First-principles data

| formula | space group | system | theory | remark | result | expt. |
|---|---|---|---|---|---|---|
| Br9Cs2In3 | #164 | - | HSE | - | calculated E_g 1.88 eV | - |
| Al2As2BaRh4 | #139 | - | r²SCAN | - | volume per atom 17.8 Å3/atom | - |
| NdP2Rh2 | #129 | - | r²SCAN | - | E_form -1.22 eV atom⁻¹ | - |
| Li2SeO4 | Fddd | - | r2SCAN+D4 | - | E_form -1.55 eV atom⁻¹ | Li2SeO4 (R-3): formation enthalpy -1127.7 kJ/mol (single crystal, 298.15 K, solution calorimetry) |
| BaBiCa | #139 | - | GGA-PBE | - | net spin moment 0.00 Bohr magnetons per atom | - |
| ordered ZnGa0.5Al1.5O4 | #166 | - | r²SCAN | - | STH binding energy 0.29 eV; self-trapped hole level depth 0.98 eV | - |
| indium oxychloride (InOCl) | #59 | - | r2SCAN with spin-orbit coupling | - | r2SCAN spin splitting at the valence band maximum 0.000 meV; Rashba parameter at the VBM (r2SCAN) 0.00 eV Å; CBM spin splitting (r2SCAN) 0.000 meV; α_R (CBM, r2SCAN) 0.00 eV Å; valley splitting energy at the top of the valence band with the r2SCAN meta-GGA 0.000 meV | - |
| strained Si(111) (−2.5%) functionalized with ⅔ monolayer of H and ⅓ monolayer of I | - | - | Our DFT code (r2SCAN) | - | ionisation energy 4.87 eV; EA 4.41 eV | - |
| ZnTe–CdTe alloy (45% CdTe) with Ag and S doping concentrations of 10^19.1 and 10^20.7 cm⁻³, respectively, grown at 1000 °C with anion share 1 | - | - | VASP (PBEsol) | - | log₁₀ of the free-hole density n_h in cm⁻³ 19.41; E_A − E_V 0.0556 eV; log10 of the compensating charge concentration in cm⁻³ 15.73; thermodynamic supersaturation -0.0725 eV | - |
| Mg3O2(OH)2 | R-3m | - | r2SCAN+rVV10 | - | STH binding energy 0.64 eV; self-trapped hole level depth 2.06 eV | - |
| LaN2Th | #194 | (0001) surface | r²SCAN | - | γ_surf 1.32 J/m² | - |
| Ca–O complex in AlN | - | - | HSE06 multiphonon capture (equal parabolas, linear coupling) plus radiative capture | - | log10 hole capture coefficient -7.49 cm³/s | - |
| 10^20.3 cm⁻³ Nb-doped MoSe2 from growth at 700 °C and anion share 0.65 | - | - | Our DFT code (r2SCAN) | an upper limit | log10 of the compensating charge concentration in cm⁻³ 12 | - |
| B2CGdRh2 | #139 | substrate: Fe(001) | r²SCAN | - | misfit strain for the best simple lattice match to Fe(001) 7.0 %; strain ε of the best symmetry-retaining coincidence lattice with Fe(001) 7.0 %; epitaxial strain on Fe(001) (best simple symmetry-preserving lattice match) 7.0 %; minimum matching area on Fe(001) within 2% lattice mismatch 74 Å² | - |
| B7Cd2Ni7 | #63 | - | r²SCAN | - | calculated E_g 0.00 eV | - |
| CaCsSb | #129 | - | HSE | - | calculated E_g 2.35 eV | - |
| Al3GeRh4 | #229 | - | r²SCAN | - | volume per atom 13.4 Å3/atom | - |
| Ca2Ge4Mg4Nd | #44 | (011) surface | r²SCAN | - | γ_surf 0.80 J/m² | - |
| four-coordinate Cl with Ti and Mg neighbors in Y2O3 (Δμ(O) = −4 eV) | - | - | Our DFT code (r2SCAN, Freysoldt) | - | first-electron optical trap depth 2.45 eV; binding energy (BE) 1.64 eV | - |
| Pb5Sn2Te8 | P-3m1 | (01-13) surface | r²SCAN | - | γ_surf 0.24 J/m² | - |
| FeNbO6Ra2 | #186 | - | r²SCAN | - | net spin moment 0.00 Bohr magnetons per atom | - |
| Na3O3SV | #161 | - | HSE | - | calculated smallest valence-to-conduction band separation at the same k-point 4.37 eV | - |
| strontium peroxide (SrO2) | #139 | - | r2SCAN+rVV10 | - | calculated E_g 3.41 eV | - |
| B2 IrAl | Pm-3m | - | r²SCAN | - | calculated E_g 0.00 eV | - |